Computed values

compound  case  method  remark  transition level (+1/-1) below Ec [eV]
F_O defect in amorphous Ga2O3  O site, first coordination shell in the undefected structure: 3 Ga at 1.84, 1.84, 1.91 Å  DD-PBE0  a learned potential made the glass; not checked against measurements; one site in one model; may include the glass's own relaxation; the ion has left its site, so it's more like an interstitial near a neutral vacancy  0.95